DFT results

| Formula | Space group | System | Method | Theoretical band gap [eV] |
|---|---|---|---|---|
| Au2Ag8InSb | C2/m | at 2.5 GPa | r2SCAN+D3(BJ) | 0.00 |
| K<sub>2</sub>Li<sub>2</sub>TiTe<sub>4</sub> | No. 21 | - | DFT (PBEsol) | 0.93 |
| Ba3Sr | I4/mmm | - | HSE03 | 0.00 |
| ordered In<sub>0.25</sub>Ga<sub>0.75</sub>P<sub>0.5</sub>Sb<sub>0.5</sub> | No. 115 | (001) biaxial strain, ε<sub>∥</sub> = -3%, ε<sub>⊥</sub> = 0 | r2SCAN+D3(BJ) | 0.61 |
| Ga2Al5P4Bi3 | R3m | - | r2SCAN+SOC | 0.00 |
| LaPt2Cu2 | P4/mmm | - | vdW-DF3-opt2 | 0.00 |
| SrZnSi | No. 194 | - | hybrid DFT (HSE06) | 0.00 |
| Ga3BN3P | P3m1 | - | WC | 0.37 |